Computed values

## ZrS2 in P21/c, (010) surface, 6.3 Å film
DFT (PBEsol) results
electron affinity (EA): 3.55 eV